Q: What does r2SCAN give for O substituting for H (12-fold site) in Ba2H3Br [P-3m1] (16.7% O)?
A: The calculated widest gap near the Fermi level is 2.824 eV and the calculated gap between filled and empty levels is 0.000 eV.

Task: estimate the BLYP result for the (110) surface of Co3Si [Cmcm] (14.2 Å film) (remark: doubtful: it includes the strain energy of another functional's geometry).
Answer: surface energy 1.41 J/m²

Task: estimate the PBEsol result for a neutral Si-on-C antisite (Si_C) (site 3 of 5) in C5Ge3Si4Sn4 [No. 1] (supercell size: 32 atoms).
Answer: density of states within about 0.4 eV of the Fermi level 0.117 states/eV per atom

Q: What does PBEsol give for Co2FeSb2Sc(010) surface [No. 31] (thickness t = 8.2 Å)?
A: The work function is 3.89 eV.

Q: What does r2SCAN give for Ag at a substitutional site (Ag_S) in S [No. 154] (1-in-54 replacement)?
A: The substitution energy is 0.69 eV.

Q: What does r2SCAN give for Ca3Ge2In3Ir(10-10) surface [No. 189] (thickness t = 12.6 Å)?
A: The density of states within about 0.2 eV of the Fermi level is 0.571 states/eV per atom.

Q: What does PBEsol give for Zr4CuC2N [R-3m]?
A: The bulk modulus is 186 GPa.

Q: What does HSE06 give for Al3InN6Sc2 [No. 25]?
A: The lattice constant a is 3.018 Å, the lattice constant b is 4.364 Å and the lattice constant c is 9.124 Å.

Q: What does PET-OMat-S (machine-learned potential) give for AlNi5PdTa [No. 123]?
A: The volume is 12.4 Å³ per atom.

Task: estimate the LDA (VWN) result for CaO4Sr3 [No. 221].
Answer: calculated band gap 3.18 eV

Q: What does rVV10 give for Hf3ZrS7Se [P3m1]?
A: The calculated widest gap near the Fermi level is 0.468 eV and the calculated gap between filled and empty levels is 0.468 eV.

Task: estimate the PBEsol result for BaCuSe3Y [No. 11].
Answer: shear modulus (Hill average) 28.27 GPa, Young's modulus (Hill average) 71.20 GPa, Poisson's ratio (Hill average) 0.259, longitudinal speed of sound in a polycrystal 3.938 km/s and transverse speed of sound in a polycrystal 2.245 km/s

Q: What does PBEsol give for MgNaSb(100) surface [No. 129] (thickness t = 11.5 Å)?
A: The calculated smallest direct gap is 0.811 eV.

Q: What does PBEsol give for a neutral Mo-on-Al antisite (next to 3 Al, 12 Co and 1 Mo) in NbMoCo8Al2 [P3m1] (36-atom cell) (remark: doubtful)?
A: The net spin moment of the cell is 8.56 μB.

Task: estimate the PBEsol result for a Si-for-Sb substitution (Si_Sb) in Mn2Ni9Sb [No. 123] (1-in-4 replacement).
Answer: substitution energy -1.28 eV

Q: What does r2SCAN give for HfIrRuSc [No. 44]?
A: The density of states within about 0.4 eV of the Fermi level is 0.266 states/eV per atom, the shear modulus (Hill average) is 98.77 GPa, the Young's modulus (Hill average) is 253.5 GPa, the Poisson's ratio (Hill average) is 0.283, the longitudinal speed of sound in a polycrystal is 5.048 km/s and the transverse speed of sound in a polycrystal is 2.776 km/s.

Task: estimate the SevenNet-l3i5 (machine-learned potential) result for Pb2SeTe [No. 31].
Answer: volume 32.9 Å³ per atom

Q: What does r2SCAN give for the (110) surface of Ni4CuSn [C2/m] (13.0 Å film)?
A: The work function is 4.62 eV.

Q: What does PBEsol give for Ba4Au3Zn [Pmm2]?
A: The volume is 32.8 Å³ per atom.

Task: estimate the PBEsol result for CuSb2U(100) surface [No. 129] (thickness t = 6.4 Å).
Answer: density of states within about 0.2 eV of the Fermi level 2.014 states/eV per atom, spin polarisation near the Fermi level 83.55 % and largest spin moment on one atom 2.188 μB

Task: estimate the r2SCAN result for IrPd [Fddd].
Answer: bulk modulus 283 GPa

Q: What does HSE06 give for a neutral Zn-on-Rh antisite (Zn_Rh) in Ir2MgRhY3Zn2 [No. 38] (relative to the pure elements, supercell of 36 atoms) (remark: doubtful: it includes the strain energy of another functional's geometry)?
A: The formation energy is 1.71 eV.

Q: What does PBEsol give for AuInPdY [No. 216]?
A: The density of states within about 0.4 eV of the Fermi level is 0.489 states/eV per atom.

Q: What does PBEsol give for a Pb-for-Bi substitution (Pb_Bi) (site 3 of 3) in BiO4Te [No. 1] (1-in-8 replacement)?
A: The calculated gap between filled and empty levels is 0.000 eV.

Q: What does SCAN+rVV10 give for a B-for-Al substitution (B_Al) (site 1 of 3) in Al3As8Ga2In3 [No. 8] (1-in-9 replacement)?
A: The calculated widest gap near the Fermi level is 0.710 eV and the calculated gap between filled and empty levels is 0.710 eV.

Q: What does HSE06+D3(BJ) give for a sheet of S8Sn3Ta [No. 12] (2 monolayers)?
A: The work function is 5.55 eV.

Task: estimate the r2SCAN result for a neutral Al-on-Ni antisite (Al_Ni) in Al6CuNi2Pt3 [No. 65] (supercell size: 24 atoms).
Answer: density of states within about 0.4 eV of the Fermi level 0.272 states/eV per atom

Task: estimate the WC result for Sc6Mn3AlGa2C3 [C2/m] (remark: doubtful: it includes the strain energy of another functional's geometry).
Answer: energy of mixing from Sc2MnGaC and Sc2MnAlC in the P4/mmm structure -0.946 meV/atom

Task: estimate the HISS result for La2S3(010) surface [No. 12] (thickness t = 18.9 Å).
Answer: electron affinity 2.47 eV

Task: estimate the vdW-DF-C09 result for the (110) surface of B19 WIr [Pmma] (8.2 Å film) (remark: doubtful: it includes the strain energy of another functional's geometry).
Answer: surface energy 4.20 J/m²

Task: estimate the TM result for FePdSb4(010) surface [No. 14] (thickness t = 12.7 Å) (remark: doubtful: the cells may differ in a second way, such as a distortion that only some of them made, so their differences needn't come from the stated change).
Answer: work function 4.27 eV

Task: estimate the HSE06 result for Hg substituting for Li in ilmenite-type LiNbO3 [R-3] (1 in 8).
Answer: calculated widest gap near the Fermi level 3.698 eV, calculated gap between filled and empty levels 0.801 eV, net spin moment of the cell 1 μB and largest spin moment on one atom 0.386 μB
Experimentally, undoped LiNbO3 (trigonal, R3c) has a band gap of 4.2 eV (single crystal).